Computed values

* low-density amorphous InGaZnO4 (5.24 g/cm³), O atom (bonded to 2 In and 1 Ga at 1.83 to 2.13 Å) (the lower in coupling of 2 such), pristine structure from quench run 1: LAK on r²SCAN geometries (remark: such values missed their lab check; a learned potential made the glass) ¹⁷O NMR quadrupolar coupling parameter C_Q 3.82 MHz